First-principles data

Compound  Space group  Method  Heat of formation [eV/atom]
tetragonal ZrCo4Sn6  No. 121  DFT-r2SCAN  -0.01
orthorhombic FrRbTe  No. 62  r²SCAN+rVV10  -1.22
La2MgCo2  Immm  DFT-r2SCAN  0.05
C10H10MnN4O10  P21/c  r²SCAN+rVV10  -0.75
tetragonal Y2Ru4Ge3P  No. 99  DFT-r2SCAN  -0.84
monoclinic TlCuScBr6  No. 5  r²SCAN+U+rVV10  -1.19
Sr2VN3  Cmce  DFT-r2SCAN  -1.35
C12H11NO7  P-1  r²SCAN+rVV10  -0.31
orthorhombic Ba3InGe  No. 69  DFT-r2SCAN  -0.55
Sc4GeCBi  Cmcm  DFT-r2SCAN  -0.84
rhombohedral RaUAs2  No. 166  r²SCAN+rVV10  -1.15
Ca2TeO5  C2/c  DFT-r2SCAN  -2.34